DFT results

Within DFT (LDA), rocksalt-structured AlN with substitutional Si (12.5% of cation sites) and charge-compensating cation vacancies (4.17% of cation sites) (stress-free, one quasi-random Al40Si6N48 cell) (remark: the same calculation in HSE06 missed its lab check) is found to have a theoretical band gap (counting any defect levels) of 4.0 eV. Within r2SCAN on r2SCAN+rVV10 geometries, an isolated slab with 5 metal-atom layers built from bulk P42/nmc ZrO2 in the (101) orientation (indexed on a 3.6 × 3.6 × 5.2 Å cell, with 3 H2O taken up on each face per 45 Å² cell) (remark: the same calculation in r2SCAN+rVV10 missed its lab check) is found to have a γ_surf (mean of both faces, relative to the crystal and free H2O at 0 K) of 0.0 J/m^2 and a reaction energy per H2O taken up by the bare film (negative if exothermic) of -1.216 eV. gas-phase fragmentation of the CH3CHF⁻ anion to H⁻ and neutral CH3CF (parent molecule: 1-fluoroethyl radical) was studied in ωB97M-V//ωB97X-D3(BJ) (remark: not checked against measurements), where its dissociation energy D_0 equals 2.98 eV. The band of the skeletal bend at C bonded to C and three F (mixed with the skeletal bend at Hf bonded to seven O; skeletal bend at C bonded to C and two O; the 4th highest in wavenumber of 4 such; one mode per cell) at the reacting site after the step OH* + CF3COOH → O2CCF3* + H2O on hydroxylated monoclinic HfO2(-111), with 2.3 terminal OH and 2.3 bridging OH per nm² (1.3 nm² cell) was studied in r2SCAN+rVV10 (remark: the product may have lower forms), where its proportion of the band due to the named motion equals 41 %. the gas-phase ion-pair formation e⁻ + CF3OCF=CF2 → CF2CFO⁻ + CF3⁺ + e⁻ (parent molecule: perfluoro(methyl vinyl ether)) was studied in CCSD(T)//ωB97X-D3(BJ) (remark: not checked against measurements), where its minimum energy thermochemically required for the reaction at 0 K equals 9.39 eV. Within DFT-r2SCAN, a Zn atom (bonded to 4 O; 3.78 Å from the defect) at an O vacancy (charge +2; the missing O was bonded to 1 Ga and 3 Zn; nearest metals Zn at 2.1 Å, Zn at 2.6 Å, Zn at 2.7 Å, Ga at 2.9 Å and In at 3.5 Å) in amorphous InGaZnO4 (remark: not checked against measurements; a learned potential made the glass; without the cell's charged background, about 0.2 eV higher per unit of positive charge; with the core hole its sign may differ) is found to have an initial-state contribution to the Zn 1s binding energy shift from the average over Zn atoms in the defect-free film of 0.53 eV and an initial-state chemical shift of the Zn 1s XPS binding energy from the same atom's defect-free value of 0.09 eV. The reaction O-H* + Mo(MeCp)(CO)2(NO) → O-Mo(CO)2(NO)* + MeCpH (Mo(MeCp)(CO)2(NO) = dicarbonyl(methylcyclopentadienyl)(nitrosyl)molybdenum) at a full inhibitor layer of (dimethylamino)trimethylsilane (bound by SiMe3(NMe2) + H* → SiC3H9* + C2H7N; 2.7 per nm²), less one molecule per cell, on amorphous Al2O3 with 7.2 OH per nm² (1.11 nm² cell) was studied in ωB97M-V//r2SCAN+rVV10 (remark: not checked against measurements; an unconfirmed saddle; one patch of a glass that a learned potential made; the slab has a lower form), where its transition-state energy relative to the separated reactants equals 1.08 eV, its activation energy Ea referenced to the adsorbed state equals 2.15 eV and its increase in TS energy caused by the inhibitor, relative to the uninhibited surface, each at its best site equals 0.46 eV. Within DFT-PBEsol, Cu_4/α-cristobalite SiO2(101), F coverage 4.9 per nm² (lowest form found, unreacted with the surface) (remark: the same calculation in r2SCAN+rVV10 missed its lab check) is found to have an Eb/n relative to isolated adatoms (positive = attractive) of 1.81 eV, a single-atom removal energy, referenced to an isolated adatom on the surface of 2.83 eV, an energy per atom relative to the bulk metal of 2.18 eV, an average energy per atom needed to remove all atoms of the cluster from the surface to vacuum as free atoms of 1.89 eV and a fragmentation energy into adsorbed clusters of 2 and 2 atoms of 1.87 eV. a proton bound to oxygen at the 180-degree domain wall on (100) in polar orthorhombic (Pca21) Hf0.5Zr0.5O2 (with the tetragonal pattern kept and the polar layers in register, cations ordered in planes that alternate along c, charge +1, defect at (0.25, 0.75, 0.25) of the non-polar parent's cell, 3-fold O site, one defect per 51 Å² of wall, wall moving with oxygen staying in its cation tetrahedron) was studied in HSE06 on r2SCAN+rVV10 geometries (remark: not checked against measurements; the fixed cell favours places midway through a step; depends on the cell's width; a lower path may be missing; uncorrected for its images' field, which can attract the wall), where its activation energy for the domain wall to step through the defect (easier direction) equals 0.568 eV, its domain-wall step barrier through the defect, harder direction equals 0.663 eV, its highest overall energy barrier for domain-wall motion past the defect in the easier direction equals 0.655 eV and its overall migration barrier of the domain wall past the defect in the harder direction equals 0.663 eV. Within ωB97X-D3(BJ), gaseous FeCp(SiH3)(CO)2⁺ (doublet, cation of: dicarbonyl(cyclopentadienyl)(silyl)iron) is found to have a Hirshfeld charge on Fe of 0.10 e, a cyclopentadienyl Hirshfeld charge q(Cp) of 0.44 e, a total charge of the silyl moiety in the Hirshfeld scheme of 0.13 e, a Hirshfeld charge per carbonyl ligand of 0.16 e, a Hirshfeld spin population on the Fe atom of 0.96 and a sum of Hirshfeld atomic spin populations over the Cp ligand of 0.01. Within harmonic transition-state theory on RPBE//rev-vdW-DF2, the Langmuir–Hinshelwood step CH* + O* → C* + OH* on Ir(211) is found to have a log10 of the forward reaction rate per site in s⁻¹ at unit coverages and 200 °C of -2.4, a log10 of the forward reaction rate per site in s⁻¹ at unit coverages and 300 °C of 0.3, a log10 of the forward reaction rate per site in s⁻¹ at unit coverages and 400 °C of 2.1 and a log10 of the site-normalized backward rate constant in s⁻¹ at unit coverages, 300 °C of 3.7. the Al vacancy at the C15-Al2La(331) surface with La termination (ideal cut, lowest-energy termination) was studied in r2SCAN + transition-state theory with r2SCAN vibrations (remark: this method missed its lab check on pure metals' adatoms; uses lower magnetic states in which it wasn't relaxed; this ideal face wouldn't be stable in equilibrium), where its base-10 logarithm of the defect diffusion coefficient (cm²/s) parallel to [-110] at 300 °C equals -10.5, its common logarithm of the surface mass-transport product δD (cm³/s) for diffusion along [-110] in stoichiometric material at 100 °C equals -31.4, its common logarithm of the surface mass-transport product δD (cm³/s) for diffusion along [-110] in stoichiometric material at 300 °C equals -23.7 and its common logarithm of the surface mass-transport product δD (cm³/s) for diffusion along [-110] in stoichiometric material at 400 °C equals -21.5. Within DFT-r2SCAN, the Σ7 (321)[-111] symmetric tilt grain boundary in rock-salt TiN is found to have a largest cavity radius, center to nearest nucleus of 1.97 Å. aqueous SiH2(OH)-SbH2 (before any attack on the bond shown by the dash) was studied in B3LYP-D4/C-PCM, where its Si(central)–Sb(leaving) bond length equals 2.596 Å. Within r2SCAN-D4//ωB97X-D3(BJ), the gas-phase dissociative electron attachment e⁻ + SbMe → Sb⁻ + CH3 (remark: not checked against measurements) is found to have a minimum energy thermochemically required for the reaction at 0 K of 0.91 eV. Within scalar-relativistic r2SCAN, an isolated pair of neutral Tc and Te atoms (lowest electronic state found, positive if the Te end is positive) is found to have a net electric dipole at a pair distance of 1.4 Å of 1.18 D, a net electric dipole at a pair distance of 1.5 Å of 0.13 D, a net electric dipole at a pair distance of 1.6 Å of -0.24 D, a net electric dipole at a pair distance of 1.8 Å of -1.84 D, a net electric dipole at a pair distance of 2 Å of -2.59 D and a net electric dipole at a pair distance of 2.2 Å of -3.33 D. Within DFT-r2SCAN, a silicon monovacancy in sinoite (Si2N2O) (net spin 1 μB at charge -1 and 0 μB at charge -2, in a metastable form at charge -1) (remark: one charge is never the lowest (negative U); such energies were too low in their lab check) is found to have a vertical luminescence energy for conduction-band electron capture, initial defect charge -1 of 2.95 eV, a vertical optical transition energy for electron ionization at q = -2 of 4.61 eV, a vertical transition energy for radiative hole capture, initial charge state -2 of 1.02 eV and an E_abs for hole photoemission to the valence band from q = -1 (vertical) of 2.68 eV. the gas-phase ion-pair formation e⁻ + AsCl2Br → AsClBr⁺ + Cl⁻ + e⁻ was studied in PBE0-D3(BJ)//ωB97X-D3(BJ) (remark: not checked against measurements), where its minimum energy thermochemically required for the reaction at 0 K equals 8.14 eV. Within PBE0-D3(BJ)//ωB97X-D3(BJ), the reaction MoHCl3(g) + e⁻ → MoCl3⁻(g) + H(g) (remark: not checked against measurements) is found to have a minimum energy thermochemically required for the reaction at 0 K of -0.08 eV. the gas-phase dissociation AlCl2(NEtMe) → AlCl(NEtMe) + Cl was studied in ωB97M-V//ωB97X-D3(BJ) (remark: not checked against measurements), where its bond dissociation energy (BDE) at 0 K equals 5.20 eV. the gas-phase ion-pair formation e⁻ + OsO2F2 → OsO2F⁺ + F⁻ + e⁻ was studied in PBE0-D3(BJ)//ωB97X-D3(BJ) (remark: not checked against measurements), where its minimum energy thermochemically required for the reaction at 0 K equals 10.41 eV. An O atom (neighbours Ga at 1.85 Å (which has 4 O), Ga at 1.86 Å (3 O), In at 2.19 Å (5 O); 2.88 Å from the defect) at an O vacancy (charge +1; the missing O was bonded to 3 Ga; nearest metals Ga at 1.8 Å, Ga at 2.0 Å, Ga at 2.5 Å, In at 3.4 Å and Ga at 3.9 Å) in amorphous In-Ga oxide (In:Ga = 1:1) was studied in DFT-r2SCAN (remark: a learned potential made the glass; it may ionize in a larger cell; this form is never the stable one in HSE06), where its s-projected atomic spin population (PAW sphere) equals 0.010 electrons and its p-orbital spin population in the atom's PAW sphere equals 0.037 electrons. Within binary-encounter-Bethe (BEB) theory on Hartree-Fock orbitals with an ωB97M-V threshold, gaseous TiCl2(OEt) (name: dichloro(ethoxo)titanium) (remark: not checked against measurements; Hartree-Fock's electronic state may differ from DFT's) is found to have a maximum total electron-impact ionization cross section of 16.3 Å² and an incident electron energy at maximum ionization cross section of 76 eV. The reaction BH3(g) → BH2* + H* (dissociative adsorption; BH2 goes to the Ge atom and H to the Si atom) at the two atoms of one dimer (bare Ge and bare Si) on clean germanium (001) surface with a 2×1 reconstruction (2.56 nm² cell) was studied in r2SCAN+rVV10 (remark: this method missed its lab check on barriers), where its Ea (relative to the adsorbed state) equals 0.12 eV and its transition-state energy relative to the separated reactants equals -1.68 eV. Within r2SCAN with semicore states, an O atom (bonded to 1 In and 2 Ga at 1.84 to 2.05 Å) in amorphous 1:1:2 indium-gallium-zinc oxide (defect-free, quenched sample 1) (remark: such values missed their lab check; a learned potential made the glass) is found to have a C_Q (e²qQ/h) of ¹⁷O of 5.84 MHz. gaseous Ru(C2H4)Cp(CO)2 was studied in ωB97X-D3(BJ), where its molecular dipole moment equals 2.75 D. Within harmonic transition-state theory on RPBE//rev-vdW-DF2, the dissociation of adsorbed SiHN(CH3)2 into adsorbed N(CH3)2 and SiH on the Si-terminated (112) surface of tetragonal WSi2 (remark: the surface itself rearranges) is found to have a lg(k_fwd/s⁻¹) at 200 °C of 13.0, a lg(k_fwd/s⁻¹) at 300 °C of 13.1 and a lg(k_fwd/s⁻¹) at 400 °C of 13.1. Within r2SCAN+rVV10//rev-vdW-DF2, CH3C(CH2)NC adsorbed on Ni(111) (remark: the same calculation in rev-vdW-DF2 missed its lab check) is found to have a formation energy (gas-phase references: CH4, NH3, H2) of 4.84 eV. Within DFT-PBEsol, layered hexagonal (held flat) GaN with B on 25% of the cation sites (stress-free, one quasi-random Ga36B12N48 cell) (remark: not checked against measurements) is found to have an a-axis lattice parameter of 3.064 Å and a cell parameter c of 5.236 Å. Within rev-vdW-DF2, the dissociation of CH3NH* into CH2NH* and H* on the Si-terminated TiSi(210) surface (lattice parameters b < c < a) (remark: not checked against measurements) is found to have an energy change of the surface reaction, each species adsorbed on its own of 0.33 eV. Within HSE06 on r2SCAN geometries, a Zn atom (bonded to 4 O; 3.56 Å from the defect) at an O vacancy holding two H (charge +2; as one H on metal and a hydroxyl; the missing O was bonded to 3 In and 1 Zn; nearest metals Zn at 2.1 Å, In at 2.1 Å, In at 2.2 Å, In at 2.7 Å and Zn at 2.8 Å) in amorphous indium zinc oxide with an atomic In:Zn ratio of 1:3 (remark: such values missed their lab check; a learned potential made the glass) is found to have a nuclear quadrupole coupling constant C_Q of ⁶⁷Zn of 20.8 MHz. A cobalt atom occupying a magnesium lattice site in MgO (charge +1, no free-carrier scattering, 1e20 defects/cm³) was studied in HSE06 (partly with r2SCAN force constants) + T-matrix and Boltzmann transport (remark: the same calculation in r2SCAN missed its lab check on dopants that give free carriers; the defect's scattering is probably a little low), where its 200 K lattice thermal conductivity equals 74.0 W/m·K, its 400 K lattice thermal conductivity equals 35.5 W/m·K and its 600 K lattice thermal conductivity equals 22.7 W/m·K.